DFT results

Within LDA, the Y-Ag-In-Ga compound Y4Ag2InGa [R-3m, rhombohedral] is found to have a density of states within about 0.4 eV of the Fermi level of 0.801 states/eV per atom.
The (100) surface of Zn2In3 [P4/mbm] (3.6 Å film) was studied in LDA, where its surface energy equals 0.90 J/m2.
Al6As5BeP2 [C2, monoclinic] (middle pair) was studied in PET-OMAD-S (machine-learned potential), where its interaction energy of the pair (negative for attraction) equals 0.063 eV.
Within r2SCAN, a Zr-on-Ca substitution (8-fold site) in Ca-Rh-Zn compound Ca3RhZn3 [P-1, triclinic] (1 in 12) is found to have a density of states within about 0.4 eV of the Fermi level of 0.566 states/eV per atom.
Within LDA+U, the (1 1 0) face of silver manganese chromium sulfide Ag2MnCr2S6 [C2/m, monoclinic] (10.1 Å film) (remark: doubtful: it includes the strain energy of another functional's geometry) is found to have a surface energy of 0.82 J/m2.
The (1 1 0) face of Li-Cd-Tl compound Li2CdTl [F-43m, cubic] (7.1 Å film) was studied in PBEsol, where its mean distance to the nearest neighbour equals 2.866 Å, its distance between the film's outermost nuclei equals 5.098 Å and its shortest distance between two atoms equals 2.843 Å.
Within rev-vdW-DF2, the hafnium zirconium titanium selenide HfZr2TiSe8 [C2/m, monoclinic] is found to have a volume of 25.0 Å³/atom.
Within optB88-vdW, ZrTi2V2N5 [I4/mmm] (remark: doubtful: it includes the strain energy of another functional's geometry) is found to have a formation energy of -1.66 eV/atom.
The (1 0 1) face of rutile O2V [P42/mnm, tetragonal] (9.5 Å film) was studied in HSE06 (remark: doubtful: the cells may be in different spin or electronic states, so their differences needn't come from the stated change), where its largest spin moment on one atom equals 1.294 μB.
Within PBEsol, the neutral Ar interstitial in niobium gallium nitride Nb2GaN [P63/mmc, hexagonal] (32-atom cell, from the pure elements) is found to have a formation energy of 7.41 eV.
Within r2SCAN, the Mg-Ir-Rh-In compound Mg3Ir2RhIn3 [P-62m, hexagonal] is found to have a density of states within about 0.4 eV of the Fermi level of 0.379 states/eV per atom.
MgSe4Te2Zn5 [P31m, trigonal] was studied in PET-OMAD-S (machine-learned potential), where its elastic constant C44 equals 18.66 GPa, its Poisson's ratio (Hill average) equals 0.320, its longitudinal speed of sound in a polycrystal equals 4.048 km/s, its transverse speed of sound in a polycrystal equals 2.082 km/s and its elastic Debye temperature equals 237.9 K.
Within PET-OMAD-S (machine-learned potential), the Pt-Ag compound Pt5Ag6 [C2/m, monoclinic] is found to have a volume of 15.8 Å³/atom.
Within r2SCAN, the (0 1 0) face of Nb-Cr compound Nb5Cr [Cmmm, orthorhombic] (13.4 Å film) is found to have a mean distance to the nearest neighbour of 2.657 Å, a distance between the film's outermost nuclei of 11.05 Å and a shortest distance between two atoms of 2.553 Å.
Within rev-vdW-DF2, a neutral C-on-As antisite in AsCNbTi [P-3m1, trigonal] (32-atom cell) is found to have a density of states within about 0.4 eV of the Fermi level of 0.336 states/eV per atom.
Within r2SCAN, the neutral O interstitial in Sc-Ir compound Sc5Ir3 [P63/mcm, hexagonal] (32-atom cell, Ir-rich) is found to have a formation energy of -5.70 eV.